First-principles data

r2SCAN+rVV10 gives the (0001) surface of Hf3O (R-3c) a workfunction of 4.38 eV. r2SCAN predicts that the (101) surface of LuPdGa (Pnma) has a workfunction of 3.52 eV. r2SCAN+rVV10 predicts that the (10-1) surface of Zr2CoP (P21/m) has a workfunction of 3.27 eV. r2SCAN+rVV10 gives the (100) surface of cubic perovskite CaNbO3 (Pm-3m) a workfunction of 2.84 eV. r2SCAN gives the (101) surface of ZrWSi (Pnma) a workfunction of 3.67 eV. r2SCAN predicts that the (01-13) surface of Ta2Be3 (P-3m1) has a workfunction of 4.20 eV. r2SCAN predicts that the (061) surface of Hf2CuSi4 (Cmcm) has a workfunction of 4.62 eV. r2SCAN gives the (10-17) surface of LiSc2O (R-3m) a workfunction of 2.96 eV. PBEsol gives the (411) surface of V5Si3 (I4/mcm) a workfunction of 4.33 eV. r2SCAN gives the (101) surface of CoPdP (P4/nmm) (no spin) a workfunction of 4.70 eV. LDA predicts that the (11-21) surface of SrPd5 (P6/mmm) has a workfunction of 4.63 eV. r2SCAN predicts that the (110) surface of NiPt5 (Cmmm) has a workfunction of 5.12 eV. r2SCAN predicts that the (130) surface of Zr3ZnN (Cmcm) has a workfunction of 3.71 eV. r2SCAN gives the (02-21) surface of Ce2NiRh3 (R-3m) a workfunction of 3.12 eV. r2SCAN gives the (210) surface of WFeB (Pnma) a workfunction of 4.93 eV. r2SCAN gives the (10-12) surface of Ti3Mn2Rh (P-3m1) a workfunction of 4.42 eV.